Computed values

r2SCAN run on K2Se3 in Cmc21 finished: formation energy = -1.0 eV/atom
HSE06 run on NaZnGeF₇ in Ima2 finished: formation energy = -2.7 eV/atom
r2SCAN run on ordered PtTe₀.₂₅Se₀.₇₅ in P-42m finished: formation energy = -0.3 eV/atom
r2SCAN+rVV10 run on Bi₂Cd₂Zr₃S₁₁ in P-3m1 finished: formation energy = -1.2 eV/atom
HSE06 run on Bi₂HgO₆ in P-31m finished: formation energy = -0.5 eV/atom
r2SCAN+rVV10 run on CuWCl₆ in R3 finished: formation energy = -1.0 eV/atom
rev-vdW-DF2 run on NaN3 in P63/mmc finished: formation energy = 0.2 eV/atom; vs lab value: NaN3 (R-3m): formation enthalpy 22 kJ/mol (298 K)
r2SCAN run on TiSiP₂N₆ in C2/c finished: formation energy = -0.9 eV/atom
PBE run on Re3S2I3Br2 in P-1, no spin finished: formation energy = -0.4 eV/atom
r2SCAN+rVV10 run on Cs2BaSrI6 in P21/c finished: formation energy = -1.9 eV/atom
r2SCAN+rVV10 run on PbCdTeO₆ in P4₂nm finished: formation energy = -1.2 eV/atom
r2SCAN run on LiSiBO₄ in P1 finished: formation energy = -2.8 eV/atom
r2SCAN+rVV10 run on RaIBr in F-43m finished: formation energy = -2.2 eV/atom
r2SCAN+U run on Mn₂FeF₇ in C2/m finished: formation energy = -2.8 eV/atom
r2SCAN run on ZnW₂O₆ in P2₁/c, spin-unpolarized finished: formation energy = -2.0 eV/atom
r2SCAN+rVV10 run on Ta₃Ni₁₁Se₂ in I4/mmm finished: formation energy = -0.3 eV/atom